Computed values

formula	space group	functional	bulk elastic modulus [GPa]
Cs2Rb2OI2	I4/mmm	DFT (PBEsol)	12